DFT results

- hcp Pd in P63/mmc, +2% biaxial strain in the (10-10) plane, other dimensions held: rev-vdW-DF2 (remark: doubtful) average Fermi velocity 2.361 10⁵ m/s
- Al$_{2}$BrP in No. 166, at p = 2 GPa: DFT-PBE mean atomic volume 20.0 A^3/atom
- C$_{5}$GeSi$_{5}$Sn in No. 6, (001)-plane biaxial strain: -2%: DFT-PBEsol calculated band gap E$_{g}$ 0.00 eV
- Ge$_{3}$Ni$_{4}$Si in No. 6, (100)-plane biaxial strain: -0.8%: PET-OMAD-S (machine-learned potential) mean atomic volume 12.7 A^3/atom